DFT results

| crystal | symmetry | system | functional | remark | result |
|---|---|---|---|---|---|
| single Ta adatom on clean InP(110) | - | with any surface reaction taken into account | PBEsol | the same calculation in r2SCAN+rVV10 missed its lab check; it reacts with the surface, and a lower structure may well be missing | binding energy against the free atom (positive if bound) 6.42 eV |
| bare Mo(110) slab | - | reaction Mo(CO)6 → Mo(CO)5* + CO* at a full inhibitor layer of trimethoxy(propyl)silane (bound by Si(nPr)(OMe)3 → SiC5H13O2* + CH2O* + ½ H2; 2.0 per nm²), 10 Pa gas pressure, 1.54 nm² cell | transition-state theory on rev-vdW-DF2//r2SCAN+rVV10 | not checked against measurements; from a constrained structure, not a true saddle; other bonds change too; the inhibitors move aside, over an unknown barrier; the top may be a constrained point on the way into the layer; with estimated vibrations | Arrhenius activation energy of the reaction from the adsorbed state (250 °C) 1.05 eV; log10 of the rate constant of the reaction from the adsorbed state in s⁻¹ (250 °C) 2.0; log10 of the reverse rate constant in s⁻¹ (250 °C) -12.5; log10 of the reaction probability per collision (250 °C) -11.0 |
| methylated amorphous SiO2 with 2.8 × 10¹⁴ Si-CH3/cm² and 1.4 × 10¹⁴ OH/cm² (SiOCH model) | - | (ethylcyclopentadienyl)(pyrrolyl)ruthenium adsorbed, in-plane cell area 1.45 nm² | HSE06-D3(BJ)//r2SCAN+rVV10 | not checked against measurements; one patch of a glass that a learned potential made; the slab may have a lower form | molecular adsorption energy (negative if bound) -1.19 eV |
| the gas-phase ion-pair formation e⁻ + GaMe2(OSiH3) → GaMe(OSiH3)⁺ + CH3⁻ + e⁻ | - | - | r2SCAN-D4//ωB97X-D3(BJ) | not checked against measurements | thermochemical threshold energy at 0 K 9.83 eV |
| Si(111), with one CH3 on each top Si atom | - | O atom (in CO2; bonded to C) of reacted CO2 (turned into C2H3O2 (with CH3 from the slab, on Si)), coverage 0.87 per nm² | r2SCAN on r2SCAN+rVV10 geometries | other products may be lower; less sure, as electrons probably drifted into a level that the hole pulls down | Bader charge of O (with the core hole, counting its charge) -0.70 e; adsorbate's gain of Bader electrons with the core hole (which overstates the charge transfer) 0.56 |
| a single W adatom on Ir(111) | - | - | r2SCAN+rVV10 | this method missed its lab check on barriers | hopping diffusion barrier in the easiest direction 0.668 eV |
| SiCl3OH/t-MoSi2(112) (Si-terminated) | - | - | detailed balance with unit sticking on optB88-vdW//rev-vdW-DF2 | the same calculation in rev-vdW-DF2 missed its lab check on binding energies | log10 of the desorption rate constant in s⁻¹ (200 °C) 10.7; log10 of the desorption rate constant in s⁻¹ (300 °C) 11.7; log10 of the desorption rate constant in s⁻¹ (400 °C) 12.4 |
| adatom of iridium on the (011)-oriented surface of MnP-type IrSi terminated by silicon atoms | - | bulk-truncated surface, most stable termination | PBEsol | the same calculation in r2SCAN missed its lab check on pure metals' adatoms; the perfect crystal would probably distort at 0 K; a lower path may exist; the crystal distorts easily, so it may depend on the cell | migration barrier (along [100]) 1.78 eV |
| gas-phase ion-pair formation e⁻ + RuCpH(CO)2 → RuCp(CO)2⁺ + H⁻ + e⁻ | - | - | PBE0-D3(BJ)//ωB97X-D3(BJ) | not checked against measurements | thermochemical threshold energy at 0 K 9.42 eV |
| N2⁺ + Rh + 2e⁻ fragmentation channel of gas-phase Rh(N2) under electron ionization | - | - | CCSD(T)//ωB97X-D3(BJ) | not checked against measurements; a ground state's spin is unsure; an atom's spin-orbit lowering may be too small | thermochemical threshold energy at 0 K 16.37 eV |
| orthorhombic RhSi | No. 62 | free-standing (010) nanofilm (thickness 0.31 nm), number of atomic layers N = 2 | r²SCAN | - | density of states at the Fermi level 0.508 states/(eV atom) |
| a bilayer of MoSSe (S-Mo-Se from the bottom) on WSe2 in AbA CaC stacking | - | sites lettered from the bottom, anions in capitals, strained to a common lattice | r2SCAN+rVV10 | not checked against measurements | energy relative to AbA BcB stacking 6.70 meV per unit cell; interlayer spacing between the facing atomic planes 3.190 Å; electrostatic potential step (vacuum above minus below) 670.0 mV; interlayer shear mode of rigid layers 15.6 cm-1; interlayer breathing mode of rigid layers 28.7 cm-1; electron transfer from the lower layer to the upper 1.94 ×10¹² cm⁻² |
| gas-phase reaction Re(O)H⁻ → ReH⁻ + O | - | - | ωB97M-V//ωB97X-D3(BJ) | not checked against measurements; includes a large, rough spin-orbit shift | dissociation energy at 0 K 6.80 eV |
| the reaction Ru(CH3NC(CH2)NCH3)(Me-amd)(CO)2* → Ru(Me-amd)(CO)2* + CH3NC(CH2)NCH3* on Ru(10-11) | - | Me-amd: N,N'-dimethylacetamidinate | optB88-vdW//rev-vdW-DF2 | this method puts whole depositions too far uphill | reaction energy (each species adsorbed separately) -0.87 eV |
| a-InGaZnO4 at a low density of 5.24 g/cm³ | - | Ga atom (bonded to 4 O; 3.09 Å from the defect) at interstitial H (charge -1; as H on metal; nearest metals In at 1.9 Å, In at 2.1 Å, Ga at 3.1 Å, Ga at 3.1 Å and Zn at 3.4 Å) | HSE06 on r2SCAN geometries | such values missed their lab check; a learned potential made the glass; usually not the lowest form at this charge | quadrupole coupling C_Q of ⁷¹Ga 16.1 MHz |
| gas-phase dissociative electron attachment e⁻ + MoO2Cl(NMe2) → MoO2Cl + NMe2⁻ | - | - | B2GP-PLYP-D3(BJ)//ωB97X-D3(BJ) | not checked against measurements | thermochemical threshold energy at 0 K 3.43 eV |
| 4H-SiC(0001) with all other sites capped by H | - | reaction C2H5* → H* + C2H4(g) (β-hydride elimination; the group's β H atom goes to the Si atom that bore the alkyl) at two neighbouring top atoms (Si-C2H5 and Si-H), in-plane supercell area 0.98 nm² | ωB97M-V//r2SCAN+rVV10 with a CCSD(T) cluster correction | not checked against measurements | reaction energy (to the separated products) 1.40 eV; reaction energy (to the adsorbed products, before desorption) 1.23 eV; desorption energy of the gaseous product 0.17 eV |
| H_i defect in amorphous In-Ga-Zn oxide, cation ratio In:Ga:Zn = 1:2:1 | - | model 4 (171 atoms/cell) | r2SCAN + transition-state theory | a learned potential made the glass; the activation energy is too high, to judge by measurements | log10 of the defect's diffusivity in cm²/s (charge +1, at 100 °C) -21.2; log10 of the defect's diffusivity in cm²/s (charge +1, at 200 °C) -17.0; log10 of the defect's diffusivity in cm²/s (charge +1, at 300 °C) -14.3; log10 of the defect's diffusivity in cm²/s (charge +1, at 400 °C) -12.4 |
| N_O at the 180° domain wall on (100) in polar orthorhombic Hf0.5Zr0.5O2 (space group Pca2_1) | - | with the tetragonal pattern reversed and the polar layers in register, cations ordered in planes that alternate along c, charge -1, defect at (0.25, 0.75, 0.25) of the non-polar parent's cell, 3-fold O site, one defect per 51 Å² of wall | LDA on r2SCAN+rVV10 geometries | not checked against measurements; the wall doesn't stay at some places; uncorrected for its images' field, which can attract the wall | binding energy to the wall (positive if they attract) 0.060 eV |
| layered hexagonal (held flat) Al0.75Sc0.25N with B on 12.5% of the cation sites | - | stress-free, one quasi-random Al30Sc12B6N48 cell | r²SCAN | not checked against measurements | lattice constant a 3.303 Å; lattice constant c 4.433 Å |
| gaseous HfOI2 | - | name: diiodooxohafnium | r2SCAN-D4//ωB97X-D3(BJ) | not checked against measurements | vertical ionization energy 9.40 eV; adiabatic ionization energy 9.21 eV; adiabatic electron affinity 2.39 eV |
| amorphous Si3N4 with 4.3 NH2 and 4.3 NH per nm² | - | reaction N-H* + Ru(PhEt)(Et-chd) → N-Ru(Et-chd)(PhEt·H)* (Ru(PhEt)(Et-chd) = (1-ethyl-1,4-cyclohexadiene)(ethylbenzene)ruthenium) at a full inhibitor layer of acetylacetone (enol) (bound by Hacac + NH2* → C5H7O2* + NH3; 3.4 per nm²), less one molecule per cell,, 1.16 nm² cell | HSE06-D3(BJ)//r2SCAN+rVV10 | not checked against measurements; a higher saddle may lie on the way; its edge-sharing tetrahedra may be unusually reactive; one patch of a glass that a learned potential made; the slab has a lower form | transition-state energy (relative to the separated reactants) 2.29 eV; activation barrier (from the adsorbed state) 3.13 eV; shift of the transition-state energy by the inhibitor (inhibited less uninhibited surface, each at its best site) 1.32 eV |
| gas-phase reaction Si(CH3)3(NHSi(CH3)3) + Si(NH2)(OSiH3)3 → Si(CH3)3(NHSi(OSiH3)3) + Si(CH3)3(NH2) | - | second reactant: a molecular model of an amino group on oxide; surface modeled: silicon oxynitride | ωB97X-D3(BJ) | - | Si-N distance (new bond in the first product) 1.75 Å; Si-N Mayer bond order (new bond in the first product) 1.01; Hirshfeld charge on the Si at the reaction site in the first product 0.43 e; H-N distance (new bond in the second product) 1.01 Å; H-N Mayer bond order (new bond in the second product) 0.95 |
| bare (-111) surface of monoclinic HfO2 | - | Hf atom (in Cl3Hf; bonded to 3 Cl, and to 2 O of the surface) of the adsorbed product of the step HfCl4 → HfCl3* + Cl*, surface coverage 0.76 nm⁻² | r2SCAN ΔSCF on r2SCAN+rVV10 geometries | its lab check passed, but had no case like this; its calibration, in a metal, may not carry over; the product may have lower forms; less sure for a transition metal in a compound | core-level Hf 4f7/2 binding energy (from the vacuum level of the adsorbate-free surface, calibrated to one measured line) 22.23 eV |